## TaNbAl6 (P4/mmm)
r2SCAN results
shear modulus: 115 GPa
Young's modulus: 271 GPa

## TbY2Pd (Pnma, #62)
r2SCAN results
shear modulus: 19 GPa
Young's modulus: 50 GPa

## PbMoO2 (C2/m, #12)
r2SCAN results
shear modulus: 27 GPa
Young's modulus: 75 GPa

## ordered BeGe0.5Si0.5As2 (I-4, #82)
r2SCAN results
shear modulus: 61 GPa
Young's modulus: 146 GPa

## Sr3Pd2Au3 (Cmcm)
r2SCAN results
shear modulus: 17 GPa
Young's modulus: 46 GPa

## Y2Pd4Zn3 (Cmce, #64)
r2SCAN results
shear modulus: 30 GPa
Young's modulus: 83 GPa

## Ru2Be2Ga (I4/mmm, #139)
r2SCAN results
shear modulus: 83 GPa
Young's modulus: 219 GPa

## BaCaAlO3Cl (P4/nmm, #129)
r2SCAN results
shear modulus: 47 GPa
Young's modulus: 115 GPa

## Cr7TiO12 (P1, #1)
r2SCAN results
shear modulus: 106 GPa
Young's modulus: 275 GPa

## ZrCl (R-3m)
r2SCAN+rVV10 results
shear modulus: 18 GPa
Young's modulus: 48 GPa

## Cd15MnSi16N32 (P1)
r2SCAN results
shear modulus: 97 GPa
Young's modulus: 248 GPa

## Cd32Be7AuTe40 (I-4)
r2SCAN+rVV10 results
shear modulus: 14 GPa
Young's modulus: 39 GPa

## Cu2NiTeO6 (I2_12_12_1, #24)
r2SCAN+U results
shear modulus: 65 GPa
Young's modulus: 172 GPa

## SrCaMgP2 (Cmc21)
r2SCAN results
shear modulus: 33 GPa
Young's modulus: 82 GPa

## K2AuP (Cmcm, #63)
r2SCAN results
shear modulus: 11 GPa
Young's modulus: 30 GPa

## eta-carbide-type Mo3Co3N
r2SCAN results
shear modulus: 107 GPa
Young's modulus: 281 GPa

## Cu24Ti4OsMo3Se32 (I-42m, #121)
r2SCAN results
shear modulus: 22 GPa
Young's modulus: 55 GPa

## Nb3Se2 (I4/mmm, #139)
r2SCAN+rVV10 results
shear modulus: 46 GPa
Young's modulus: 116 GPa

## NaTbP2S6 (P-1, #2)
r2SCAN results
shear modulus: 17 GPa
Young's modulus: 42 GPa

## Hf2PbC (hafnium lead carbide) (P6_3/mmc, #194)
r2SCAN results
shear modulus: 82 GPa
Young's modulus: 205 GPa

## Ba3SrNb2O9 (P6_3/m, #176)
r2SCAN results
shear modulus: 39 GPa
Young's modulus: 102 GPa

## Tl2Cu2GeSe4 (Ibam, #72)
r2SCAN+rVV10 results
shear modulus: 15 GPa
Young's modulus: 40 GPa

## Sr2Cu3O5 (Cmmm, #65)
r2SCAN results
shear modulus: 58 GPa
Young's modulus: 149 GPa

## Ba2NiScAsO3 (P4/nmm, #129)
r2SCAN results
shear modulus: 44 GPa
Young's modulus: 114 GPa

## NaSnP (P6_3mc, #186)
r2SCAN+rVV10 results
shear modulus: 23 GPa
Young's modulus: 57 GPa

## Ga2Al4O9 (C2/m, #12)
PBEsol results
shear modulus: 92 GPa
Young's modulus: 236 GPa

## orthorhombic ruthenium ditelluride
r2SCAN results
shear modulus: 76 GPa
Young's modulus: 186 GPa

## La3Pt2Cu (Pnma, #62)
r2SCAN+rVV10 results
shear modulus: 14 GPa
Young's modulus: 39 GPa

## Ir3Zn (Imm2)
r2SCAN results
shear modulus: 132 GPa
Young's modulus: 345 GPa

## BaTiF6 (barium fluorotitanate) (R-3m, #166)
r2SCAN results
shear modulus: 27 GPa
Young's modulus: 70 GPa

## Mn3Co2 (R-3m, #166)
r2SCAN results
shear modulus: 80 GPa
Young's modulus: 196 GPa

## Ti3Ge2 (P4/mbm, #127)
PBEsol results
shear modulus: 97 GPa
Young's modulus: 238 GPa